Calculated properties

r²SCAN+D3(BJ) gives CuF2 in Cmce, #64 (remark: not the ground state) a net spin moment of 0.33 μB per atom.

PBEsol gives TiWCo9Cu in R3m (+1.5% uniaxial strain along [1-100], other dimensions held) a net spin moment of 0.75 μB per atom.

PBEsol gives YFe2Al2 in I4/mmm, #139 (ferromagnetic) a net spin moment of 0.25 μB per atom.

PBEsol predicts that Ir3Fe3Cu2 in Cmmm, #65 ((001) biaxial strain, ε = -1.2%) has a net spin moment of 1.10 μB per atom.

r2SCAN predicts that Pt7Ni3 in C2/m, #12 ((010)-layered antiferromagnetic order) has a net spin moment of 0.00 μB per atom.

LDA gives CoFe in P-3m1 a net spin moment of 2.11 μB per atom. Experimentally, CoFe (phase not stated) has a saturation moment per atom of 2.4 μB (293 K).

PBEsol predicts that Co6Fe3Al2In in Immm, #71 (ε_[100] = -1.5%, uniaxial) has a net spin moment of 1.25 μB per atom.

HSE06 gives Fe3B in I-42m, #121 ((100) biaxial strain, ε = -3.6%) a net spin moment of 2.03 μB per atom.

r²SCAN+SOC gives Mo2FeB2 in P4/mbm, #127 ((110) biaxial strain, ε = +2.4%) a net spin moment of 0.49 μB per atom.

r2SCAN gives PtMn in P4/mmm, #123 (ε_[100] = +2.25%, uniaxial) a net spin moment of 0.00 μB per atom.

HSE06 predicts that VSn2PtSe8 in P3m1, #156 (ε_[0001] = +0.8%, uniaxial) has a net spin moment of 0.09 μB per atom.

HSE06 predicts that β-CoB4O7 (ferromagnetic) has a net spin moment of 0.25 μB per atom.